At the WC level, LiNbO3-type MgSiO<sub>3</sub> shows an effective mass of electrons of 0.43 mₑ.